Compound; Space group; Case; Method; Remark; Result
Tb₂Ni₂In(001) surface; No. 65; outermost layer half a layer of Tb, subsurface Ni₂In; r²SCAN; -; surface energy 1.54 J/m2
ZrV₂Ga₄(100) surface; No. 139; outermost layer 2 Ga, subsurface ZrV₂; r²SCAN; -; moment within spheres of topmost atoms (V) 1.65 μB
GaAlTe₃; No. 9; V(Te) defect, 4a (0.4, 0.08, 0.65); r²SCAN+rVV10 with HSE06 band edges; further charges may be stable; "transition level above valence band (0/-1) 1.36 eV; transition level below conduction band (0/-1) 0.04 eV"
Cd₄OS₃(110) surface; No. 31; outermost layer CdO, subsurface Cd; r²SCAN; -; tensile surface stress averaged over directions -0.3 N/m